Computed values

Ca2IrPt3Si4 (space group P-4m2) by DFT (r2SCAN) => plasma frequency 4.28 eV, Fermi-surface rms average of v$_F$ 6.46 ×10⁵ m/s, bulk resistivity × electron mean free path 17.7 ×10⁻¹⁶ Ω m², ħω_p,min 1.80 eV, highest plasma frequency ω$_p$ in any direction 5.08 eV, product of resistivity and electron mean free path along the most favourable axis 12.5 ×10⁻¹⁶ Ω m²
Au$_5$Sb (space group C2/m) by DFT (r2SCAN) => plasma frequency 6.55 eV, Fermi-surface rms average of v$_F$ 9.40 ×10⁵ m/s, bulk resistivity × electron mean free path 11.4 ×10⁻¹⁶ Ω m², ħω_p,min 6.23 eV, highest plasma frequency ω$_p$ in any direction 6.81 eV, product of resistivity and electron mean free path along the most favourable axis 10.5 ×10⁻¹⁶ Ω m²
La4Co3 (space group R-3m) by DFT (r2SCAN) => plasma frequency 2.10 eV, Fermi-surface rms average of v$_F$ 3.67 ×10⁵ m/s, bulk resistivity × electron mean free path 43.6 ×10⁻¹⁶ Ω m², ħω_p,min 1.88 eV, highest plasma frequency ω$_p$ in any direction 2.20 eV, product of resistivity and electron mean free path along the most favourable axis 40.2 ×10⁻¹⁶ Ω m²
Zr$_2$Pd$_3$ (space group I4/mmm) by DFT (r2SCAN) => plasma frequency 4.11 eV, Fermi-surface rms average of v$_F$ 4.48 ×10⁵ m/s, bulk resistivity × electron mean free path 14.1 ×10⁻¹⁶ Ω m², ħω_p,min 3.45 eV, highest plasma frequency ω$_p$ in any direction 4.40 eV, product of resistivity and electron mean free path along the most favourable axis 12.4 ×10⁻¹⁶ Ω m²
Ba$_6$S$_2$I$_3$Br (space group C2/m) by r2SCAN+rVV10 => plasma frequency 2.85 eV, Fermi-surface rms average of v$_F$ 5.00 ×10⁵ m/s, bulk resistivity × electron mean free path 31.6 ×10⁻¹⁶ Ω m², ħω_p,min 2.52 eV, highest plasma frequency ω$_p$ in any direction 3.04 eV, product of resistivity and electron mean free path along the most favourable axis 28.9 ×10⁻¹⁶ Ω m²
GdRuSi (space group P4/nmm) by DFT (r2SCAN) => plasma frequency 3.41 eV, Fermi-surface rms average of v$_F$ 4.26 ×10⁵ m/s, bulk resistivity × electron mean free path 19.4 ×10⁻¹⁶ Ω m², ħω_p,min 3.12 eV, highest plasma frequency ω$_p$ in any direction 3.55 eV, product of resistivity and electron mean free path along the most favourable axis 17.7 ×10⁻¹⁶ Ω m²
EuAgTiO4 (space group Pbcm) by DFT (r2SCAN) => plasma frequency 0.17 eV, Fermi-surface rms average of v$_F$ 0.76 ×10⁵ m/s, ħω_p,min 0.00 eV, highest plasma frequency ω$_p$ in any direction 0.23 eV, product of resistivity and electron mean free path along the most favourable axis 958 ×10⁻¹⁶ Ω m², transport spin polarization 100 %
Sc$_2$AuZn (space group Fm$\bar{3}$m) by DFT (r2SCAN) => plasma frequency 4.90 eV, Fermi-surface rms average of v$_F$ 5.33 ×10⁵ m/s, bulk resistivity × electron mean free path 11.3 ×10⁻¹⁶ Ω m²